Computed values

Task: estimate the DFT-r2SCAN result for the (11-20) surface of MgBe2P2 (P-3m1) (7.3 Å film).
Answer: electron affinity 3.5 eV

Q: What does TM give for In2SiSTe2 (Fmm2)?
A: The density of states within about 0.4 eV of the Fermi level is 0.419 states/eV per atom.